homogeneous gas reaction Ti(CH3)Cl3 + SiCl2 → Ti(SiCl2CH3)Cl3 (bond insertion)
functional: ωB97X-D3(BJ)
separation in the product of the titanium and carbon atoms whose bond was cleaved: 3.67 Å
Mayer's bond order for the ruptured titanium-carbon bond in the reaction product: 0.02
Ti–Si internuclear separation for the product's new bond: 2.50 Å
Mayer bond order of the new Ti-Si bond in the product: 0.92
Si–C internuclear separation for the product's new bond: 1.85 Å
Mayer bond order of the new Si-C bond in the product: 1.18

transition state of the gas-phase protolysis Ti(CH3)2Cp2 + HCOOH → Ti(HCOO)(CH3)2Cp + CpH, on the singlet potential energy surface
functional: ωB97X-D3(BJ)
length of the Ti-C bond being cleaved: 2.46 Å
Mayer bond order of the breaking Ti–C bond: 0.68
length of the H-O bond being cleaved: 1.24 Å
Mayer bond order of the breaking H–O bond: 0.45
d(Ti–O) of the forming bond: 2.02 Å
Mayer bond order between the bond-forming Ti and O atoms: 0.44

gaseous TiEt4⁻, doublet, anion of: tetraethyltitanium
functional: ωB97X-D3(BJ)
distance from the titanium centre to a ligand carbon atom: 2.176 Å
min ∠C-Ti-C: 103 deg
widest angle at titanium between two Ti–C bonds: 113 deg